Computed values

formula & space group & system & method & remark & result \\
\hline
Pd$_2$Cu$_2$InSn & I4mm & (100) slab, 5.6 Å slab & vdW-DF2 & - & WF 4.37 eV \\
zirconium ditelluride & P6$_3$mc & - & SOGGA & - & calculated E$_{gap}$ 0.00 eV \\
TiCoPt2Al2 & Pm & - & HSE06 & - & calculated E$_{gap}$ 0.00 eV \\
Ca2Au4AgGa3 & P-4m2 & neutral Ga interstitial, 30-atom cell & r²SCAN & - & greatest distance moved by any host atom 1.493 Å \\
gersdorffite (nickel arsenic sulfide) & P2$_1$3 & neutral S on the Ni site, 24-atom cell, chemical potentials of the pure elements & MACE-MPA-0 (machine-learned potential) & - & defect formation enthalpy ΔH$_f$ 1.87 eV \\
PtCuAg$_4$ & C2/m & - & r²SCAN & - & formation enthalpy 0.04 eV atom⁻¹ \\
ZrNi$_5$Al$_4$ & P4/mmm & (110) slab, 8.2 Å slab & LDA & - & WF 4.35 eV \\
In$_6$P$_5$As & Pm & substitutional Te on the P site (site 2 of 5), 1 out of 10 & LDA & doubtful: it includes the strain energy of another functional's geometry & energy of substitution 0.68 eV \\
HfZrSe2Te2 & Pm & sheet, 4 layers & HSE06+D3(BJ) & - & calculated E$_{gap}$ 0.21 eV \\
La$_2$AsTe & P4/mmm & (110) slab, 6.3 Å slab & MACE-MPA-0 (machine-learned potential) & - & specific surface energy 0.46 J m⁻² \\
Sc$_2$CuS & - & (110)-oriented slab, thickness: approx. 10 Å, indexing: ordered cell, substitution: Al for outermost Sc & r²SCAN & - & average DOS within approximately ±0.2 eV of the Fermi level 0.571 states/eV per atom \\
CaIrP & - & (100)-oriented slab, thickness: approx. 8 Å, indexing: ordered cell, substitution: La for outermost Ca & PBEsol & - & WF 3.01 eV \\
MgScCo$_4$B$_4$ & P4/mmm & substitutional Ag on the Mg site, 1 out of 4 & r²SCAN & - & average DOS within approximately ±0.4 eV of the Fermi level 0.346 states/eV per atom \\
Cs2TeCl4Br2 & I4/mmm & neutral Cs vacancy, 36-atom cell, from the pure elements & PBEsol & - & defect formation enthalpy ΔH$_f$ 4.72 eV \\
Pb$_2$SnSeTe$_2$ & P3m1 & (11$\bar{2}$0) slab, 11.1 Å slab & HSE06 & - & mean nearest-neighbor separation 2.889 Å; vertical distance between the film's topmost and bottommost nuclei 9.130 Å; minimum atomic pair distance r$_{min}$ 2.600 Å \\
SnGe6Si & Amm2 & neutral Si-on-Ge antisite (site 2 of 4), 32-atom cell & B3PW91 & - & calculated energy gap between occupied and unoccupied states 0.078 eV \\
Sc$_5$InAl$_2$ & I4/mcm & - & MS0 & - & average DOS within approximately ±0.4 eV of the Fermi level 0.884 states/eV per atom \\
silicon telluride & P$\bar{3}$1m & 2D slab, 1 monolayer & r2SCAN+rVV10 & - & formation enthalpy 0.08 eV atom⁻¹ \\
TaAu5 & Amm2 & (010) surface, 7.0 Å film & PBEsol & - & calculated E$_{gap}$ 0.00 eV \\
Pd$_2$AuSi$_4$ & R$\bar{3}$m & - & PBEsol & - & lowest optical phonon frequency at Γ (imaginary shown as negative) 25.20 cm-1 \\
Si$_2$CGe & Cm & neutral vacancy on the Si sublattice (site 6 of 8), 48-atom simulation cell & r2SCAN+D3(BJ)+SOC & - & average DOS within approximately ±0.4 eV of the Fermi level 0.199 states/eV per atom \\
Pd$_4$Ag$_3$Te & I4/mmm & neutral vacancy on the Pd sublattice, 32-atom cell, chemical potentials of the pure elements & r²SCAN & - & defect formation enthalpy ΔH$_f$ 0.55 eV \\
MoNi3 & Pmmn & (001) surface, 13.2 Å film & HSE06 & - & WF 4.42 eV \\
In$_4$Al$_2$NP$_5$ & Pm & substitutional Sn on the P site (site 4 of 5), 1 out of 10 & r²SCAN & doubtful: the moment doesn't fit the electron count, so bands are partly filled on this k-mesh & net spin magnetisation per cell 0.556 μB; largest atomic spin magnetic moment 0.108 μB \\
VTa$_2$NbC$_4$ & R$\bar{3}$m & (11$\bar{2}$0) slab, 6.2 Å slab & r²SCAN & - & average DOS within approximately ±0.2 eV of the Fermi level 0.464 states/eV per atom \\
Ag$_8$Zn$_2$Ga & - & (001)-oriented slab, thickness: approx. 12 Å, indexing: ordered cell, substitution: Mg for outermost Ag & PBEsol & - & WF 3.57 eV \\
NbNiAl$_2$ & P4/mmm & - & PBEsol & - & compression modulus 163 GPa \\
Co4ZnSi3 & R3 & neutral Si vacancy, 32-atom cell & PBEsol & - & average DOS within approximately ±0.4 eV of the Fermi level 0.858 states/eV per atom; near-E$_F$ spin polarization -4.07 %; largest atomic spin magnetic moment 0.523 μB \\
MgZn3S2Te2 & Pm & neutral Mg-on-Zn antisite (site 1 of 3), 32-atom cell & r²SCAN & - & avg. 1NN radial relaxation around the defect (+ outward, − inward) 0.091 Å; greatest distance moved by any host atom 0.148 Å \\
SrMg$_6$In$_6$ & C2/m & neutral vacancy on the Mg sublattice (site 3 of 3), 26-atom simulation cell & HSE06 & - & average DOS within approximately ±0.4 eV of the Fermi level 0.371 states/eV per atom \\
LiSrBO3 & P21/c & - & SevenNet-0 (machine-learned potential) & - & formation enthalpy -2.69 eV atom⁻¹ \\
CsRu$_2$As$_2$ & I4/mmm & neutral Ru on the As site, 25-atom simulation cell & r2SCAN+rVV10 & - & average DOS within approximately ±0.4 eV of the Fermi level 0.622 states/eV per atom \\